gaseous TaO(OH)2⁺, singlet, cation of: dihydroxooxotantalum by ωB97X-D3(BJ) → Ta Hirshfeld charge 1.32 e, q<sub>Hirshfeld</sub>(terminal O on central Ta) -0.29 e, Hirshfeld charge per hydroxo ligand -0.02 e